Simulation summary

## indium zinc oxide (amorphous, 5 In per 1 Zn), In atom (with a share of the trapped electrons; neighbours O at 2.11, 2.16, 2.34 and 2.53 Å; nearest metal In at 3.01 Å; 1.76 Å from the defect) at an O vacancy (charge 0; the missing O was bonded to 3 In; nearest metals In at 1.8 Å, In at 1.9 Å, In at 2.4 Å, Zn at 3.0 Å and In at 3.8 Å)
r2SCAN ΔSCF results
remark: not checked against measurements; a learned potential made the glass
core-level In 3d binding-energy shift (relative to its element's mean in the defect-free film): -0.36 eV

## diamond cubic silicon (Fd-3m, no. 227), complex formed by an interstitial C atom and a substitutional In atom, N↑ − N↓ equivalent to 1 μB at q = 0 and 0 μB at q = -1
r2SCAN results
remark: this method missed its lab check
transition level above valence band (0/-1): 0.44 eV
transition level below conduction band (0/-1): 0.33 eV

## AlN(10-10) surface with each top-layer Al capped by one OH and each top-layer N by one H, band of the bend of NH bonded to three Al (the higher in wavenumber of 2 such; one mode per cell) at the reacting site after the step O-H* + HfCl4 → O-HfCl3* + HCl, computational cell 0.9 nm² in area
r2SCAN+rVV10 results
remark: the product may have lower forms
harmonic wavenumber: 1010 cm-1
harmonic wavenumber with D in place of H: 770 cm-1

## rutile germania (P42/mnm, no. 136), complex formed by N incorporated on the O sublattice and N incorporated on the O sublattice, charge -1, spin 1/2, about C1 symmetry, nucleus: O with 3 Ge at 1.87 to 1.93 Å, 2.68 Å from the atom with the most spin
HSE06 results
principal ¹⁷O hyperfine value (smallest in size): -3.78 MHz
principal ¹⁷O hyperfine value (middle in size): -4.03 MHz
principal ¹⁷O hyperfine value (largest in size): -14.2 MHz
core-polarization part of the isotropic ¹⁷O hyperfine coupling: 2.40 MHz